Calculations on the band of the scissor of CH2 bonded to two C (one mode per cell) at the reacting site after the step N-H* + Ru(EtCp)(dmpd) → N-Ru(EtCp)* + Hdmpd (dmpd = 2,4-dimethylpentadienyl) on β-Si3N4(0001) with 6.0 NH2 and 6.0 NH per nm² (1.5 nm² cell) with rev-vdW-DF2 (remark: not checked against measurements; the product may have lower forms) yield an I_IR per cell (E ⊥ surface) of 0.3 km/mol. With DFT-PBEsol, we obtain for the band of the antisymmetric N-C stretch of CH3 bonded to N (mixed with the rock of CH3 bonded to N; the higher in wavenumber of 2 such; one mode per cell) at the reacting site after the step SiMe3* → SiMe2* + Me* (earlier: SiMe3(NMe2) dissociates at its bond to NMe2) on Ir(111) with no preadsorbed species (slab model with a cell area of 1.0 nm²) (remark: not checked against measurements; the product may have lower forms) an I_IR per cell (E ⊥ surface) of 0.0 km/mol. Calculations on the band of the in-plane vibration of H bonded to three Mo (mixed with the up-and-down vibration of H bonded to three Mo; the higher in wavenumber of 2 such; one mode per cell) at the reacting site after the step SiHMe3 → SiMe3* + H* on Mo(110) with no preadsorbed species (slab model with a cell area of 1.1 nm²) with r2SCAN+rVV10 (remark: not checked against measurements; the product may have lower forms) yield an I_IR per cell (E ⊥ surface) of 0.6 km/mol. Calculations on the band of the O-H stretch of OH bonded to Si (one mode per cell) at the reacting site after the step O-HfI3* + H2O → O-HfI2(OH)* + HI (earlier: HfI4 binds at O-H and loses I as HI) on hydroxylated α-cristobalite SiO2(101) (single silanols, 4.9 OH/nm²) (slab model with a cell area of 1.6 nm²) with DFT-PBEsol (remark: not checked against measurements; the product may have lower forms) yield an I_IR per cell (E ⊥ surface) of 1.4 km/mol. With r2SCAN+rVV10, we obtain for the band of the symmetric Si-H stretch of SiH2 bonded to two Si (one mode per cell) at the reacting site before the step SiH2* → Si* + H2(g) (bridging the two atoms of one dimer (Si and Si)) on otherwise adsorbate-free Si(001)(2×1) (slab model with a cell area of 2.4 nm²) (remark: not checked against measurements) an I_IR per cell (E ⊥ surface) of 33 km/mol. With DFT-PBEsol, we obtain for the band of the Zn-O stretch of OH bonded to two Zn (one mode per cell) at the reacting site after the step O-AlCl2* + H2O → O-AlCl(OH)* + HCl (earlier: AlCl3 monomer binds at O-H and loses Cl as HCl) on amorphous InGaZnO4 with 6.9 OH per nm² (1.2 nm² cell) (remark: not checked against measurements; one small patch, and a learned potential made the glass; the product may have lower forms; less sure, as it couples to atoms that were held; rough, from few k-points) an I_IR per cell (in-plane, x + y) of 20 km/mol. With r2SCAN+rVV10, we obtain for the band of the rock of CH3 bonded to two Rh (the lower in wavenumber of 2 such; one mode per cell) at the reacting site after the step AlMe3 → AlMe2* + Me* on Rh(111) with no preadsorbed species (slab model with a cell area of 1.0 nm²) (remark: not checked against measurements; the product may have lower forms) an I_IR per cell (E ⊥ surface) of 0.1 km/mol. With DFT-PBEsol, we obtain for the band of the bend of OH bonded to two Hf (the 4th highest in wavenumber of 4 such; one mode per cell) at the reacting site after the step O-H* + MoO2Cl2 → O-MoO2Cl* + HCl on amorphous HfO2 with 6.7 OH/nm² (slab model with a cell area of 1.2 nm²) (remark: not checked against measurements; one small patch, and a learned potential made the glass; the product may have lower forms; rough, from few k-points) an I_IR per cell (in-plane, x + y) of 77 km/mol. With DFT-PBEsol, we obtain for the band of the rock of SiH2 bonded to Cl and O (mixed with the antisymmetric Al-O stretch of O bonded to two Al and Si; one mode per cell) at the reacting site after the step O-H* + SiH2Cl2 → O-SiH2Cl* + HCl on hydroxylated α-Al2O3(0001), with 15.3 bridging OH per nm² (1.4 nm² cell) (remark: not checked against measurements; the product may have lower forms) an I_IR per cell (E ⊥ surface) of 3.6 km/mol. Calculations on the band of the N-C stretch of CH2 bonded to C and N (mixed with the N-C stretch of CH3 bonded to N; the lower in wavenumber of 2 such; one mode per cell) at the reacting site after the step Ge-H* + Hf(NEtMe)4 → Ge-Hf(NEtMe)3* + HNEtMe on Ge(100)-(2×1):H with one H bonded to each Ge of every dimer (slab model with a cell area of 1.3 nm²) with rev-vdW-DF2 (remark: not checked against measurements; the product may have lower forms) yield an I_IR per cell (E ⊥ surface) of 11 km/mol. With DFT-PBEsol, we obtain for the band of the Mo-Cl stretch of Cl bonded to Mo and Ru (one mode per cell) at the reacting site before the step MoCl3* → MoCl2* + Cl* (earlier: MoCl5 dissociates at its bond to Cl, then the fragment gives Cl to the face) on bare Ru(0001) (1.0 nm² cell) (remark: not checked against measurements; other bonds also changed, which the equation doesn't show) an I_IR per cell (E ⊥ surface) of 1.7 km/mol.